When Si on Al's site next to Zr on Al's site in wurtzite AlN (P63mc) (charge +1, C1 symmetry) is calculated with RPBE at r²SCAN's lattice, the mean distance from Si to 4 N neighbours (for the defect's Si) is 1.769 Å.